Calculated properties

| Crystal | Space group | Case | Method | Remark | Result |
|---|---|---|---|---|---|
| CsNaSe | P4/nmm | electrons | HSE06 with spin–orbit coupling | - | (PF/τ)_max (600 K, abs(S) ≥ 100 μV/K) 5.8 ×10¹⁰ W/(m K² s); (PF/τ)_max (900 K, abs(S) ≥ 100 μV/K) 14 ×10¹⁰ W/(m K² s) |
| SrGeO4H2 | I-42d | holes | HSE06 with spin–orbit coupling | The holes are so heavy that they may hop rather than move in bands, which the calculation assumes | maximum PF/τ at 300 K 14 ×10¹⁰ W/(m K² s); maximum PF/τ at 600 K 13 ×10¹⁰ W/(m K² s); maximum PF/τ at 900 K 11 ×10¹⁰ W/(m K² s) |
| Y₂BeO₄ | Pnma | holes | HSE06 with spin–orbit coupling | - | maximum PF/τ at 600 K 18 ×10¹⁰ W/(m K² s) |
| ordered Ba₁.₅Sr₀.₅CaWO₆ | P1 | mobile electrons | HSE06 with spin–orbit coupling | - | maximum PF/τ at 900 K 47 ×10¹⁰ W/(m K² s) |
| CaSnS₂ | P2₁/m | holes | r2SCAN with spin–orbit coupling | The undoped crystal's own electrons and holes change the coefficient by 10 μV/K or more up to 10¹⁸ per cm³ at 900 K, and the second set's often at heavier doping and lower temperature too. Those values hang on the gap, and on giving electrons and holes the same relaxation time. r2SCAN usually makes a gap too narrow. HSE06 gives these bands a gap of 0.81 eV | maximum PF/τ at 300 K 7.4 ×10¹⁰ W/(m K² s) |
| PbTiO₄ | I4₁md | mobile electrons | HSE06 with spin–orbit coupling | - | maximum PF/τ at 300 K 5.7 ×10¹⁰ W/(m K² s); maximum PF/τ at 600 K 19 ×10¹⁰ W/(m K² s); maximum PF/τ at 900 K 38 ×10¹⁰ W/(m K² s) |
| C3H11AlOSi | C2/c | holes | HSE06 with spin–orbit coupling | - | maximum PF/τ at 300 K 11 ×10¹⁰ W/(m K² s); maximum PF/τ at 600 K 16 ×10¹⁰ W/(m K² s); maximum PF/τ at 900 K 17 ×10¹⁰ W/(m K² s) |
| Na₂ZnGe₂S₆ | Cc | holes | HSE06 with spin–orbit coupling | - | maximum PF/τ at 900 K 11 ×10¹⁰ W/(m K² s) |
| ZnMoO₄ | C2/c | holes | HSE06 with spin–orbit coupling | - | maximum PF/τ at 300 K 15 ×10¹⁰ W/(m K² s); maximum PF/τ at 600 K 31 ×10¹⁰ W/(m K² s); maximum PF/τ at 900 K 36 ×10¹⁰ W/(m K² s) |
| LT-TiPtGe | - | holes | HSE06 with spin–orbit coupling | - | maximum PF/τ at 300 K 11 ×10¹⁰ W/(m K² s); maximum PF/τ at 600 K 33 ×10¹⁰ W/(m K² s); maximum PF/τ at 900 K 60 ×10¹⁰ W/(m K² s) |
| Cs₂Pd₃S₄ | Fmmm | holes | HSE06 with spin–orbit coupling | - | maximum PF/τ at 300 K 12 ×10¹⁰ W/(m K² s); maximum PF/τ at 600 K 14 ×10¹⁰ W/(m K² s); maximum PF/τ at 900 K 13 ×10¹⁰ W/(m K² s) |
| Bi₂Sn₃Te₂S₄ | R-3m | mobile electrons | r2SCAN with spin–orbit coupling | The undoped crystal's own electrons and holes change the coefficient by 10 μV/K or more up to 10¹⁹ per cm³ at 300 K, up to 10¹⁹ at 600 K and up to 10²⁰ at 900 K, and the second set's often at heavier doping and lower temperature too. Those values, of which some even have their sign reversed, hang on the gap, and on giving electrons and holes the same relaxation time. r2SCAN usually makes a gap too narrow. HSE06 gives these bands a gap of 0.12 eV | (PF/τ)_max (300 K, abs(S) ≥ 100 μV/K) 1.8 ×10¹⁰ W/(m K² s); (PF/τ)_max (600 K, abs(S) ≥ 100 μV/K) 16 ×10¹⁰ W/(m K² s) |